{"formula": "Ti2Nb2SeS", "sg": "Imma", "case": "+2.25% shear strain between [010] and [001]", "xc": "r2SCAN+D3(BJ)", "mean distance to the nearest neighbour [Å]": 2.562, "shortest distance from Nb to its first shell of neighbours [Å]": 2.578, "longest distance from Nb to its first shell of neighbours [Å]": 3.325}
{"formula": "ordered Sc0.4In0.4Al0.2N", "sg": "R3m", "case": "on the lattice of Sc2Ga2AlN5", "xc": "DFT-r2SCAN", "mean distance to the nearest neighbour [Å]": 2.126, "mean distance from the In site to its 6 nearest neighbours [Å]": 2.212}